{"formula": "InGaZnO4 in the amorphous phase", "case": "O atom (bonded to 1 In and 2 Ga; 3.61 Å from the defect) at interstitial H (charge -1; as a hydroxyl; nearest metals In at 2.5 Å, Ga at 2.6 Å, Ga at 2.7 Å, In at 2.8 Å and Ga at 2.9 Å)", "xc": "LAK on r²SCAN geometries", "remark": "such values missed their lab check; a learned potential made the glass; metals trap two of the electrons, and in HSE06 such forms are almost never as stable as charge +1", "¹⁷O quadrupolar coupling constant C_Q [MHz]": 5.12}